Formula; Functional; Remark; Result
amorphous 68SiO2-32MgO (mol%); r2SCAN with HSE06's shift; a learned potential made the glass; "computed Tauc gap 6.15 eV; refractive index at 633 nm 1.540"
a-As42S58; r²SCAN; a learned potential made the glass; static dielectric constant 8.69
a-Ge26Si17Se34.8Te22.2; r2SCAN+D3; a learned potential made the glass; computed gap without tail states 1.51 eV
amorphous Zn62In27Sn11 oxide; r2SCAN+rVV10; a learned potential made the glass; "density 6.262 g/cm³; Young's modulus 101 GPa; mean coordination of the cations 4.81; mean bond length 2.051 Å; formation energy -1.65 eV/atom"
amorphous Al51Lu41Zr8 oxynitride with 50% N; r²SCAN; a learned potential made the glass; static dielectric constant 13.6
amorphous 44.3SnO2-28.4ZnO-13.6Al2O3-13.6ZrO2 (mol%); r²SCAN; a learned potential made the glass; static dielectric constant 14.0
amorphous Hf74Al19Si7 oxide; r2SCAN+rVV10; a learned potential made the glass; "density 8.178 g/cm³; Young's modulus 153 GPa; mean coordination of the cations 5.94; mean bond length 2.047 Å; formation energy -3.58 eV/atom"
amorphous 64.4SiO2-24.4MgO-6.7Na2O-4.4P2O5 (mol%); r2SCAN with HSE06's shift; a learned potential made the glass; "computed Tauc gap 6.20 eV; refractive index at 633 nm 1.509"
amorphous Al65Sr35 oxide; r²SCAN; a learned potential made the glass; static dielectric constant 9.93
amorphous Mg46Si38Sc16 oxide; r²SCAN; a learned potential made the glass; formation energy -3.062 eV/atom
amorphous 40.8La2O3-11.3TiO2-47.9TeO2 (mol%); r²SCAN; a learned potential made the glass; static dielectric constant 19.6
a-Ge35As26S39; r²SCAN; a learned potential made the glass; static dielectric constant 14.7
amorphous Hf80Y11Ti9 oxide; r2SCAN with HSE06's shift; a learned potential made the glass; "computed Tauc gap 4.51 eV; refractive index at 633 nm 2.100"
amorphous Si67B28Ba5 oxide; r²SCAN; a learned potential made the glass; static dielectric constant 4.25
a-Sb17Ge5Se58Te20; r2SCAN+rVV10; a learned potential made the glass; "density 4.982 g/cm³; Young's modulus 18.0 GPa; mean bond length 2.586 Å; formation energy -0.0610 eV/atom"
a-Al0.59Si0.22Zr0.19O1.532N0.115; r2SCAN+rVV10; a learned potential made the glass; "density 3.536 g/cm³; Young's modulus 139 GPa; mean coordination of the cations 4.72; mean bond length 1.862 Å; formation energy -3.07 eV/atom"
a-Al0.82Zr0.18O1.237N0.236; r2SCAN+rVV10; a learned potential made the glass; "density 3.640 g/cm³; Young's modulus 157 GPa; mean coordination of the cations 4.75; mean bond length 1.896 Å; formation energy -2.95 eV/atom"
amorphous Si29Ga22Ge17Te32; r2SCAN with HSE06's shift; a learned potential made the glass; refractive index at 1550 nm 4.276
amorphous Si57B24Al19 oxide; r2SCAN with HSE06's shift; a learned potential made the glass; "computed Tauc gap 7.35 eV; refractive index at 633 nm 1.498"
amorphous Al50Si37La13 oxide; a learned potential; -; "density 3.136 g/cm³; number density 73.62 atoms/nm³; mean coordination of the cations 4.54"
amorphous Si84Mg16 oxynitride with 69% N; r2SCAN+rVV10; a learned potential made the glass; "density 2.891 g/cm³; Young's modulus 188 GPa; mean coordination of the cations 4.13; mean bond length 1.791 Å; formation energy -1.60 eV/atom"
amorphous 21.2Nb2O5-15.8TiO2-63TeO2 (mol%); r2SCAN with HSE06's shift; a learned potential made the glass; "computed Tauc gap 3.60 eV; refractive index at 633 nm 2.210"
amorphous 74.2SiO2-12.4Al2O3-13.5CaO (mol%); r2SCAN+rVV10; a learned potential made the glass; "density 2.463 g/cm³; Young's modulus 71.4 GPa; mean coordination of the cations 4.29; mean bond length 1.794 Å; formation energy -3.06 eV/atom"
amorphous La50Sc50 oxide; r2SCAN+rVV10; a learned potential made the glass; "density 5.336 g/cm³; Young's modulus 104 GPa; mean coordination of the cations 6.20; mean bond length 2.302 Å; formation energy -3.75 eV/atom"
amorphous 63Nb2O5-37Ta2O5 (mol%); r2SCAN with HSE06's shift; a learned potential made the glass; computed Tauc gap 4.20 eV
amorphous Ge22Se78; r2SCAN with HSE06's shift; a learned potential made the glass; refractive index at 1550 nm 2.449
amorphous 37In2O3·31.1Ga2O3·31.9SnO2; r2SCAN with HSE06's shift; a learned potential made the glass; refractive index at 633 nm 2.040
a-As27In15S58; r2SCAN with HSE06's shift; a learned potential made the glass; refractive index at 1550 nm 2.535
amorphous Sb22Ge14Se64; r²SCAN; a learned potential made the glass; static dielectric constant 15.2
amorphous Si70B24Sr6 oxide; r2SCAN with HSE06's shift; a learned potential made the glass; "computed Tauc gap 7.38 eV; refractive index at 633 nm 1.464"
amorphous Zr60Si30Ti10 oxide; r2SCAN with HSE06's shift; a learned potential made the glass; "computed Tauc gap 4.73 eV; refractive index at 633 nm 1.987"
a-As40Sb18Se29S13; r2SCAN with HSE06's shift; "a learned potential made the glass; this method failed a lab check: Tauc gap, between like materials"; computed Tauc gap 1.14 eV